Calculated properties

Crystal; System; Method; Remark; Result
gaseous SnH2(OH)2; name: dihydridodihydroxotin; G0W0@ωB97X-D3(BJ)//ωB97X-D3(BJ); not checked against measurements; "binding energy of occupied level 8 counted down from the HOMO, degenerate levels counted once 18.2 eV; binding energy of occupied level 9 counted down from the HOMO, degenerate levels counted once 30.3 eV"
gaseous AlMe3(OH2); name: aquatrimethylaluminium; G0W0@ωB97X-D3(BJ)//ωB97X-D3(BJ); not checked against measurements; "binding energy of occupied level 8 counted down from the HOMO, degenerate levels counted once 21.2 eV; binding energy of occupied level 9 counted down from the HOMO, degenerate levels counted once 21.6 eV; binding energy of occupied level 10 counted down from the HOMO, degenerate levels counted once 34.5 eV"
gaseous Ga(hfac); name: (hexafluoroacetylacetonato)gallium; G0W0@ωB97X-D3(BJ)//ωB97X-D3(BJ); not checked against measurements; "binding energy of occupied level 8 counted down from the HOMO, degenerate levels counted once 15.6 eV; binding energy of occupied level 9 counted down from the HOMO, degenerate levels counted once 16.2 eV; binding energy of occupied level 10 counted down from the HOMO, degenerate levels counted once 16.2 eV; binding energy of occupied level 11 counted down from the HOMO, degenerate levels counted once 17.0 eV; binding energy of occupied level 12 counted down from the HOMO, degenerate levels counted once 17.1 eV; binding energy of occupied level 13 counted down from the HOMO, degenerate levels counted once 17.3 eV"